DFT results

With r2SCAN+D3(BJ)-ATM, we obtain for S substituting for O (S_O) (site 2 of 8) in HfTi2VO8 in Cm (1 of 32 replaced) (remark: doubtful: it includes the strain energy of another functional's geometry) a ΔE_sub of 4.23 eV.